First-principles data

4H-SiC [P6$_{3}$mc], niobium at the silicon position, k configuration on the Si sublattice, M(q = +1) = 0 μ_B, M(q = 0) = 1 μ_B by HISS (remark: such values missed their lab check) -> vertical emission energy if radiative (electron capture at charge +1) 1.02 eV, vertical photoionization energy (electron release from charge 0) 1.80 eV, vertical emission energy if radiative (hole capture at charge 0) 1.88 eV, vertical photoionization energy (hole release from charge +1) 2.67 eV
clean amorphous InGaZnO$_{4}$, Ga atom (bonded to 2 C, and to O of the surface) of intact adsorbed GaEt3, θ = 0.86 nm⁻² by PBEsol ΔSCF on r²SCAN+rVV10 geometries (remark: not checked against measurements; one small patch, and a learned potential made the glass; partly dissociated, with a bond stretched by over 18%; at best metastable, as a reacted form is lower) -> core-level Ga 2p3/2 binding-energy shift (relative to Ga bonded to 3 C in gaseous GaEt3) 0.10 eV
CHCHCHCHCC on Mo(110) by RPBE//rev-vdW-DF2 (remark: the same calculation in rev-vdW-DF2 missed its lab check) -> formation energy (against CH4(g) and H2(g)) 6.47 eV
amorphous In-Ga-Zn oxide (In:Ga:Zn = 2:1:1), O atom (bonded to 2 In and 1 Zn; 3.35 Å from the defect) at an O vacancy (charge 0; the missing O was bonded to 1 In, 1 Ga and 1 Zn; nearest metals Ga at 1.5 Å, In at 1.9 Å, Zn at 2.5 Å, Ga at 3.4 Å and Zn at 3.5 Å) by HSE06 on r²SCAN geometries (remark: such values missed their lab check; a learned potential made the glass) -> quadrupole coupling C_Q of ¹⁷O 5.28 MHz